DFT (PBEsol) gives tetragonal LaSc₁₈Hf₅N₂₄ (space group I4/mmm, No. 139) an E_surf for the lowest-energy termination of the most easily formed face of 0.84 J m⁻² and a Φ (lowest-energy face, lowest-energy termination) of 1.51 eV.

r2SCAN meta-GGA predicts that tetragonal Ba₂Sc₅Pt₄Sb₅S₂ (space group I4̄m2, No. 119) has an E_surf for the lowest-energy termination of the most easily formed face of 0.27 J m⁻² and a Φ (lowest-energy face, lowest-energy termination) of 1.45 eV.

r2SCAN meta-GGA gives rhombohedral KSc₄As₃Te₂ (space group R3̄m, No. 166) an E_surf for the lowest-energy termination of the most easily formed face of 0.61 J m⁻² and a Φ (lowest-energy face, lowest-energy termination) of 1.24 eV.

r2SCAN meta-GGA gives A15 Nb₃Ir an E_surf for the lowest-energy termination of the most easily formed face of 2.72 J m⁻² and a proportion of iridium on the lowest-energy crystal face as viewed from above of 22 %.

r2SCAN meta-GGA gives tetragonal CsOs₂As₂ (space group I4/mmm, No. 139) an E_surf for the lowest-energy termination of the most easily formed face of 0.33 J m⁻² and a Φ (lowest-energy face, lowest-energy termination) of 0.91 eV.

DFT (PBEsol) predicts that tetragonal Cs₂Zr₉Ru₁₂Al₅Bi₂ (space group P4̄m2, No. 115) has an E_surf for the lowest-energy termination of the most easily formed face of 0.03 J m⁻² and a Φ (lowest-energy face, lowest-energy termination) of 1.25 eV.

r2SCAN meta-GGA predicts that orthorhombic BaSc₈As₄Se₆ (space group Cmcm, No. 63) has an E_surf for the lowest-energy termination of the most easily formed face of 0.44 J m⁻² and a Φ (lowest-energy face, lowest-energy termination) of 4.38 eV.

r2SCAN meta-GGA gives tetragonal Ta₂Ni₅Pd (space group P4/mmm, No. 123) (element: Pd) an E_surf for the lowest-energy termination of the most easily formed face of 2.11 J m⁻², a Φ (lowest-energy face, lowest-energy termination) of 4.92 eV and a proportion of palladium on the lowest-energy crystal face as viewed from above of 81 %.

r2SCAN meta-GGA gives Mn3PtB4 (space group Pmmm) (element: Pt) an E_surf for the lowest-energy termination of the most easily formed face of 2.18 J m⁻².

r2SCAN meta-GGA predicts that tetragonal Ba₄Zr₂₇InPb₄ (space group P4/mmm, No. 123) has an E_surf for the lowest-energy termination of the most easily formed face of 0.19 J m⁻² and a Φ (lowest-energy face, lowest-energy termination) of 1.95 eV.

r2SCAN meta-GGA gives rhombohedral SrY₂Zr₆N₉ (space group R3̄m, No. 166) an E_surf for the lowest-energy termination of the most easily formed face of 1.34 J m⁻² and a Φ (lowest-energy face, lowest-energy termination) of 3.08 eV.

r2SCAN meta-GGA gives monoclinic CaScHf₃N₅ (space group C2/m, No. 12) an E_surf for the lowest-energy termination of the most easily formed face of 1.05 J m⁻² and a Φ (lowest-energy face, lowest-energy termination) of 1.38 eV.

r2SCAN meta-GGA gives tetragonal Cs₂Ba₄Sc₂₀Hf₂Ge₆N₁₇ (space group I4/mmm, No. 139) an E_surf for the lowest-energy termination of the most easily formed face of 0.04 J m⁻².

r2SCAN meta-GGA gives La2AgAlB9 (space group I4/mmm) (element: Al) an E_surf for the lowest-energy termination of the most easily formed face of 0.94 J m⁻², a Φ (lowest-energy face, lowest-energy termination) of 2.43 eV and a proportion of aluminum on the lowest-energy crystal face as viewed from above of 11 %.

r2SCAN meta-GGA gives trigonal KLa₂Te₃ (space group P3̄m1, No. 164) an E_surf for the lowest-energy termination of the most easily formed face of 0.39 J m⁻² and a Φ (lowest-energy face, lowest-energy termination) of 0.95 eV.

r2SCAN meta-GGA predicts that CaNbO3 (space group Pnma) has an E_surf for the lowest-energy termination of the most easily formed face of 0.35 J m⁻² and a Φ (lowest-energy face, lowest-energy termination) of 2.46 eV.

r2SCAN meta-GGA gives orthorhombic CsMnN₂ (space group Cmce, No. 64) an E_surf for the lowest-energy termination of the most easily formed face of 0.13 J m⁻² and a Φ (lowest-energy face, lowest-energy termination) of 1.63 eV.

r2SCAN meta-GGA gives orthorhombic BaNi₂B₂ (space group Cmcm, No. 63) an E_surf for the lowest-energy termination of the most easily formed face of 0.51 J m⁻² and a Φ (lowest-energy face, lowest-energy termination) of 2.88 eV.

r2SCAN meta-GGA gives tetragonal NbCr₄N (space group P4/nmm, No. 129) an E_surf for the lowest-energy termination of the most easily formed face of 1.16 J m⁻² and a Φ (lowest-energy face, lowest-energy termination) of 2.65 eV.

r2SCAN meta-GGA predicts that trigonal Ti₈Al₄CN₃ (space group P3̄m1, No. 164) has an E_surf for the lowest-energy termination of the most easily formed face of 1.83 J m⁻² and a Φ (lowest-energy face, lowest-energy termination) of 4.17 eV.

r2SCAN meta-GGA gives cubic Au₂HfAl (space group Fm3̄m, No. 225) an E_surf for the lowest-energy termination of the most easily formed face of 1.02 J m⁻², a Φ (lowest-energy face, lowest-energy termination) of 4.44 eV and a proportion of aluminum on the lowest-energy crystal face as viewed from above of 34 %.

r2SCAN meta-GGA predicts that rhombohedral CsSc₃Te₄ (space group R3̄m, No. 166) has an E_surf for the lowest-energy termination of the most easily formed face of 0.33 J m⁻² and a Φ (lowest-energy face, lowest-energy termination) of 1.76 eV.

r2SCAN+rVV10 gives monoclinic CsSc₈Si₂Te₈ (space group P2/m, No. 10) an E_surf for the lowest-energy termination of the most easily formed face of 0.24 J m⁻² and a Φ (lowest-energy face, lowest-energy termination) of 1.17 eV.

r2SCAN meta-GGA predicts that rhombohedral Sr₂Hf₃N₅ (space group R3̄m, No. 166) has an E_surf for the lowest-energy termination of the most easily formed face of 1.03 J m⁻² and a Φ (lowest-energy face, lowest-energy termination) of 1.57 eV.